Crystal & Space group & Case & Method & Remark & Result \\
\hline
α-quartz SiO2 & P3221 & Al on Si's site next to Hf on Si's site, charge 0, spin 1/2, about C1 symmetry, nucleus: Si with 4 O at 1.60 to 1.62 Å, 5.46 Å from the atom with the most spin & PBEsol on HSE06 geometries & HSE06, which gave the structure, may spread the hole too far & site spin magnetisation (Voronoi-cell integration) 0.000 electrons \\
gaseous MoCl3(OtBu) & - & name: (tert-butoxo)trichloromolybdenum & G0W0@ωB97X-D3(BJ)//ωB97X-D3(BJ) & not checked against measurements & ionisation energy of occupied level 19, counted from the highest, degenerate levels grouped 16.9 eV; ionisation energy of occupied level 20, counted from the highest, degenerate levels grouped 19.2 eV; ionisation energy of occupied level 21, counted from the highest, degenerate levels grouped 23.2 eV; ionisation energy of occupied level 22, counted from the highest, degenerate levels grouped 24.4 eV; ionisation energy of occupied level 23, counted from the highest, degenerate levels grouped 24.8 eV; ionisation energy of occupied level 24, counted from the highest, degenerate levels grouped 25.6 eV \\
α-PbO2-type TiO2 supercell of 16 formula units with 2 Ti replaced by In and another 1 by W & - & lowest-energy config. found, stress σ = 0, s.g. P1 & HSE06 on r2SCAN+rVV10 geometries & not checked against measurements; the α-PbO2-type cell's phonons weren't tested & calculated energy band gap 4.17 eV \\
bare W(110) & - & O atom (in C4H10O2P; bonded to P, and to W of the surface; accepting an H bond from O) of reacted BuPO3H2 (split into C4H10O2P (on W) and OH (on W)), coverage 0.67 per nm² & r2SCAN ΔSCF on r2SCAN+rVV10 geometries & not checked against measurements; other products may be lower & core-level O 1s binding-energy shift (relative to O bonded to P in gaseous BuPO3H2, after adding the adsorbate-free surface's work function) -0.87 eV; initial-state part of the O 1s shift (relative to O bonded to P in gaseous BuPO3H2, after adding the adsorbate-free surface's work function) 2.40 eV; final-state (screening) part of the O 1s shift (relative to O bonded to P in gaseous BuPO3H2, after adding the adsorbate-free surface's work function) -3.27 eV \\
Rh(CH2CHCH2)(CO)2 on CO-precovered Rh(211) (7.5 CO/nm²) & - & A = 1.07 nm² & r2SCAN+rVV10//rev-vdW-DF2 & the same calculation in rev-vdW-DF2 missed its lab check on clean surfaces; the layer rearranges into a higher form than its reference, and a lower one may exist; the slab's lower magnetic state isn't used & energy of adsorption (negative = exothermic) -3.30 eV \\
aqueous cleavage of the Si-C bond of SiF3-CH2SiH3 (a cluster model of SiC or SiCO) by water (helped by NH3) & - & 3 extra explicit H2O, [etchant] = 1 M, associative pathway & LC-ωPBE-D3(BJ)/SMD//B3LYP-D4 & this method missed its lab check; the change with temperature is unreliable & base-10 logarithm of the per-bond Eyring rate in s⁻¹ at 80 °C and an etchant concentration of 1 mol L⁻¹ -7.2 \\
wurtzite ZnO & P63mc & Pb on Zn's site, net spin 1 μB at charge +1 and 0 μB at charge 0 & HSE06 & such values missed their lab check & Franck–Condon shift dFC in charge state +1, from the geometry of charge state 0 0.77 eV; Huang–Rhys factor in charge state +1, starting from the geometry of charge state 0 18; effective vibrational quantum ħΩ at charge +1 along the generalized coordinate Q between charge states +1 and 0 38 meV; Franck–Condon shift dFC in charge state 0, from the geometry of charge state +1 0.72 eV; Huang–Rhys factor in charge state 0, starting from the geometry of charge state +1 18; effective vibrational quantum ħΩ at charge 0 along the generalized coordinate Q between charge states +1 and 0 35 meV \\
titanium disilicide & Fddd & freestanding 1.24 nm thick membrane with (111) surface orientation, made, a<b<c axis convention, 20 atomic layers, both sides ending in Si with the cut 0.28 Å above the next Si layer, ordered layer of adsorbed N (4.4 atoms/nm²) on the top surface, evaluated at 300 K for current along [1-10], by projection on atomic spheres & r²SCAN & - & fraction of the ballistic conductance carried by layer 12 from the top (Si) 1.3 %; fraction of the ballistic conductance carried by layer 13 from the top (Si) 1.4 %; fraction of the ballistic conductance carried by layer 14 from the top (Si) 1.1 %; fraction of the ballistic conductance carried by layer 15 from the top (Si) 1.3 %; fraction of the ballistic conductance carried by layer 16 from the top (Ti) 14.3 %; fraction of the ballistic conductance carried by layer 17 from the top (Ti) 12.7 % \\
beta-silicon nitride & P63/m & Re incorporated on the Si sublattice, charge +2, spin 1/2, about Cs symmetry, nucleus: Si with 4 N at 1.70 to 1.80 Å, 3.09 Å from the atom with the most spin, mean of 2 alike & HSE06 & - & site spin magnetisation (Voronoi-cell integration) 0.009 electrons; s-projected spin magnetization within the atom's PAW sphere 0.003 electrons; p-orbital spin population in the atom's PAW sphere 0.004 electrons; d-projected spin magnetization within the atom's PAW sphere 0.002 electrons \\
Ge(001)-(2×1)-H surface & - & reaction Ga(CH3)3(g) + H* → Ga(CH3)2* + CH4(g) (exchange with a surface group; the two bonds swap partners) at a surface Sn atom next to Ge, surface supercell of 2.56 nm² & rev-vdW-DF2//r2SCAN+rVV10 & not checked against measurements & ΔE_ads before reaction (negative if bound) -0.46 eV; overall reaction energy, from separated reactants to separated products -1.30 eV; reaction energy from separated reactants to adsorbed products, before desorption -1.41 eV; desorption energy of the gas-phase product 0.11 eV \\
reaction Cu(P(CH3)3)(Cp)* → Cu(P(CH3)3)* + (Cp)* on Al-terminated θ-CuAl2(001) precovered with 21.9 Cu per nm² & - & A = 1.83 nm² & RPBE//rev-vdW-DF2 & an adsorbate's ring lies on the surface, and has nearly left its metal; it may split as it lands; the layer has a lower arrangement that the search missed; the saddle has no imaginary mode on a rigid slab; the layer is metastable & energy barrier for the surface reaction from the adsorbed initial state 0.04 eV \\
polar orthorhombic (Pca21) HfO2 with Ce on 6.25% of the cation sites & - & (001) film at +3% biaxial strain, one quasi-random Hf30Ce2O64 cell & r2SCAN+rVV10 & - & average AIM (Bader) charge of Hf 2.73 e \\